Calculated properties

Calculations on Si-site W at the (011) twin boundary in NiSi (MnP structure type) (A = 0.66 nm² per solute) with RPBE (remark: not checked against measurements) yield an energy of the solute at its most stable segregation site minus that on a substitutional site in bulk NiSi of -0.05 eV.